{"compound": "CuBa3KO4", "space_group": "I4mm, tetragonal", "method": "hybrid DFT (HSE06)", "computed bandgap [eV]": 3.45}
{"compound": "ZIS", "space_group": "Cmmm, orthorhombic", "method": "DFT (PBE)", "computed bandgap [eV]": 0.00, "observed": "ZnIn2S4 (hexagonal, P63mc): optical gap 2.44 eV (powder, hydrothermal flower-like particles about 1 um across, approximate value, UV-vis diffuse reflectance)"}
{"compound": "PdSe2Cl6", "space_group": "P-1, triclinic", "method": "hybrid DFT (HSE06)", "computed bandgap [eV]": 2.67}
{"compound": "RbCd2Zn2Sb3", "space_group": "R-3m", "method": "hybrid DFT (HSE06)", "computed bandgap [eV]": 0.49}
{"compound": "FeZr2H5", "space_group": "Cmcm, orthorhombic", "method": "DFT (r2SCAN)", "computed bandgap [eV]": 0.00}
{"compound": "wolframite indium tantalate", "space_group": "P2/c, monoclinic", "method": "r2SCANh", "computed bandgap [eV]": 5.18}
{"compound": "TaCuSe2", "space_group": "P63mc, hexagonal", "method": "hybrid DFT (HSE06)", "computed bandgap [eV]": 0.28}
{"compound": "Sr2LuO5B", "space_group": "Pm, monoclinic", "method": "hybrid DFT (HSE06)", "computed bandgap [eV]": 5.10}
{"compound": "ZnLi2SiS4", "space_group": "Pc, monoclinic", "method": "hybrid DFT (HSE06)", "computed bandgap [eV]": 4.68, "observed": "ZnLi2SiS4 (orthorhombic): band gap 3.9 eV"}
{"compound": "LiZnAl4Sb5", "space_group": "I-4", "method": "hybrid DFT (HSE06)", "computed bandgap [eV]": 1.58}
{"compound": "CrOF", "space_group": "I4/m, tetragonal", "method": "hybrid DFT (HSE06)", "computed bandgap [eV]": 3.66}
{"compound": "La3C4N8I", "space_group": "P21/m, monoclinic", "method": "r2SCAN+rVV10", "computed bandgap [eV]": 2.12}
{"compound": "CuAgCs2O4", "space_group": "Amm2, orthorhombic", "method": "hybrid DFT (HSE06)", "computed bandgap [eV]": 2.82}
{"compound": "Rb3Sb2", "space_group": "P4/mbm, tetragonal", "method": "r2SCAN+rVV10", "computed bandgap [eV]": 0.00}
{"compound": "KCsTe3", "space_group": "Cmc21, orthorhombic", "method": "hybrid DFT (HSE06)", "computed bandgap [eV]": 0.94}
{"compound": "AgSbF8", "space_group": "C2/m", "method": "hybrid DFT (HSE06)", "computed bandgap [eV]": 2.86}